Formula	Symmetry	Case	Functional	Mean S 2p3/2 binding energy with a core hole [eV]	Range of the S 2p3/2 binding energies over the sites [eV]
monoclinic V$_4$S$_7$	P2$_1$/m	element: S	r2SCAN, with a core hole	160.95	0.49